gas-phase oxidative addition CoCp(CO) + SiH2Cl2 → Co(SiH2Cl)CpCl(CO) by PBE0-D3(BJ)//ωB97X-D3(BJ) (remark: the same calculation in ωB97M-V missed its lab check on transition metals' reaction enthalpies) => reaction enthalpy at 298 K -34.6 kJ/mol
gas-phase reaction SiH2Me2 → SiHMe + CH4 by CCSD(T)//PBE0-D3(BJ) => reaction enthalpy at 298 K 219.8 kJ/mol
gas-phase ligand-exchange reaction Si(CH3)4 + Si2H6 → SiH(CH3)3 + CH3SiH2SiH3 by r²SCAN-D4//ωB97X-D3(BJ) (remark: not checked against measurements) => reaction enthalpy at 298 K 7.1 kJ/mol
gas-phase reaction HfCpCl3 + cyclo[OSiH2OSiH2OSiH2] → Hf(OSiH2OSiH2OSiH2(cyclo[CHCHCHCHCH]))Cl3, second reactant: a molecular model of a siloxane ring of three Si; surface modeled: silica by ωB97M-V//ωB97X-D3(BJ) (remark: not checked against measurements; the new group bends back onto the metal, which a surface may not allow) => reaction enthalpy at 298 K 51.1 kJ/mol, Gibbs energy of reaction at 100 °C and 1 bar 116.6 kJ/mol, Gibbs energy of reaction at 200 °C and 1 bar 134.9 kJ/mol, Gibbs energy of reaction at 300 °C and 1 bar 153.0 kJ/mol, Gibbs energy of reaction at 400 °C and 1 bar 171.0 kJ/mol
gas-phase reaction Al(CH3)3 + Si(NH2)(OSiH3)3 → Al(NHSi(OSiH3)3)(CH3)2 + CH4, second reactant: a molecular model of an amino group on oxide; surface modeled: silicon oxynitride by PW6B95-D3(BJ)//ωB97X-D3(BJ) (remark: not checked against measurements; the new group bends back onto the metal, which a surface may not allow) => reaction enthalpy at 298 K -127.7 kJ/mol
gas-phase reaction Al(tBu)3 + H2O → Al(tBu)2(OH) + isobutane by ωB97M-V//PBE0-D3(BJ) (remark: not checked against measurements) => reaction enthalpy at 298 K -170.6 kJ/mol, Gibbs energy of reaction at 298 K and 1 bar -183 kJ/mol, Gibbs energy of reaction at 500 K and 1 bar -191 kJ/mol, Gibbs energy of reaction at 700 K and 1 bar -198 kJ/mol
gas-phase reaction Y(NHMe)3 → YH(NHMe)2 + HN=CH2 by CCSD(T)//PBE0-D3(BJ) (remark: not checked against measurements) => reaction enthalpy at 298 K 200.5 kJ/mol
gas-phase reaction BiH2Et → BiH + C2H6 by PBE0-D3(BJ) (remark: not checked against measurements; spin-orbit coupling is treated only roughly) => reaction enthalpy at 298 K -20.2 kJ/mol, reaction entropy at 298 K and 1 bar 118 J/(mol K)
gas-phase reaction vtms → Si(CH3)3 + CH2CH, vtms: vinyltrimethylsilane, SiC5H12 by ωB97M(2)//PBE0-D3(BJ) (remark: not checked against measurements) => reaction enthalpy at 298 K 426.2 kJ/mol
the gas-phase reaction SiCl(CH3)3 → SiCl(CH3)2 + CH3 by PBE0-D3(BJ) (remark: not checked against measurements) => reaction enthalpy at 298 K 375.2 kJ/mol, reaction entropy at 298 K and 1 bar 173 J/(mol K)
the gas-phase ligand exchange IrCl(CO)3 + Al(CH3)3 → Ir(CH3)(CO)3 + Al(CH3)2Cl by PW6B95-D3(BJ)//ωB97X-D3(BJ) (remark: not checked against measurements) => reaction enthalpy at 298 K -53.2 kJ/mol
gas-phase ligand-exchange reaction MoF6 + SiH2Cl2 → MoHF5 + SiHCl2F by PBE0-D3(BJ)//ωB97X-D3(BJ) (remark: not checked against measurements) => reaction enthalpy at 298 K -23.3 kJ/mol
gas-phase reaction Pt(CH3)2(CO)2 + HCl → Pt(CH3)Cl(CO)2 + CH4 by PW6B95-D3(BJ)//ωB97X-D3(BJ) (remark: the same calculation in ωB97M-V missed its lab check on transition metals' reaction enthalpies) => reaction enthalpy at 298 K -106.5 kJ/mol
Pt(CH3)2 + SiH2Cl2 → Pt(SiH2Cl)(CH3)2Cl (gas phase, oxidative addition) by r²SCAN-D4//ωB97X-D3(BJ) (remark: the same calculation in ωB97M-V missed its lab check on transition metals' reaction enthalpies) => reaction enthalpy at 298 K -96.7 kJ/mol
gas-phase oxidative addition Ir(EtCp) + H2 → IrH2(EtCp) by PBE0-D3(BJ)//ωB97X-D3(BJ) (remark: the same calculation in ωB97M-V missed its lab check on transition metals' reaction enthalpies; strong spin-orbit coupling is left out) => reaction enthalpy at 298 K -263.8 kJ/mol
gas-phase reaction Zn(NEt2)2 → Zn(NHEt)(NEt2) + C2H4 by ωB97M(2)//PBE0-D3(BJ) (remark: not checked against measurements) => reaction enthalpy at 298 K 85.9 kJ/mol